Computed values

Ba₂ZnAsBi (Ima2) was studied in PET-OMat-S (machine-learned potential), where its enthalpy of formation equals -0.81 eV atom⁻¹.